Computed values

Lu1 Pt2 Si1(201) surface in Pnma, #62
functional: r2SCAN
workfunction: 4.3 eV